Calculated properties

When a (010)-oriented surface of NiV₂Se₄ [C2/m] (6.7 Å thick film) is calculated with SG4, the theoretical band gap is 0.00 eV.

When a P-on-S substitution in MgZn₃STe₃ [Amm2] (on 1 of 4 sublattice sites) is calculated with r²SCAN+D3(BJ), the ΔE_sub is 1.83 eV.

When a (10-10)-oriented surface of NiAs-type PdTe (3.6 Å thick film) is calculated with DFT-r2SCAN, the DOS within ~0.2 eV of EF is 0.594 states/eV per atom.

When SrCa₂In₄O₉ [R32] is calculated with DFT-r2SCAN (remark: doubtful), the hole eff. mass (directional harmonic avg.) is 1.903 m_e.

We ran DFT-PBEsol on NbWCo6 [P-6m2] and found that its DOS within ~0.4 eV of EF is 0.919 states/eV per atom.

We ran DFT-PBEsol on pyrochlore-type Sc₂Si₂O₇ and found that its E_form is -3.26 eV/atom.

When a Zr-on-Ba substitution (next to 4 Al and 8 Ga) in ordered BaGa₁.₅Al₀.₅ [Fmmm] (on 1 of 8 sublattice sites) is calculated with DFT-HSE06, the ΔE_sub is 1.55 eV.

When a (010) film of CaO3 (about 9 Å thick, with S for the outermost O) is calculated with DFT-HSE06, the electron affinity is 3.04 eV.

We ran DFT-HSE06 on a (100)-oriented surface of Ca₂Pd₂Au₃ [C2/m] (13.4 Å thick film) (remark: doubtful: it includes the strain energy of another functional's geometry) and found that its surface energy per unit area is 0.84 J/m².

We ran DFT-PBEsol on a (101)-oriented surface of Zr₂BiO₂ [I4/mmm] (3.5 Å thick film) and found that its DOS within ~0.2 eV of EF is 0.375 states/eV per atom.

We ran DFT-PBEsol on a neutral Si vacancy in Y8Si3Te3Se [R-3m] (30-atom cell, from the pure elements) and found that its defect formation energy is 2.32 eV.

We ran DFT-HSE06 on Nb₃Ni₅Sb₅ [C2] and found that its theoretical band gap is 0.71 eV.

When a neutral Ga monovacancy (site 2 of 3) in InGa₃PAs₃ [R3m] (32-atom supercell, referenced to the pure elements) is calculated with r²SCAN+rVV10, the defect formation energy is 4.01 eV.

When a (110)-oriented surface of Ni₂P₂O₇ [C2/m] (9.9 Å thick film) is calculated with DFT-PBEsol (remark: not the ground state), the electron affinity is 5.95 eV.

We ran DFT-r2SCAN on a neutral Ni monovacancy (site 2 of 3) in Fe₄Ni₃ [P-1] (28-atom supercell) and found that its average displacement of first-nearest-neighbor atoms away from the defect site is -0.017 Å and its largest displacement magnitude among host-lattice atoms is 0.084 Å.

When the (11-20) surface of NaLi4NBr2 [R-3m] (7.6 Å film) is calculated with r²SCAN+D3(BJ)-ATM, the valence band maximum below the vacuum level is 3.48 eV.